Computed values

Ba2ZrTiO6 (space group P4/mmm), -1.5% biaxial strain in the (110) plane by rigid-ion Morse (force field) => mean atomic volume 13.5 Å3/atom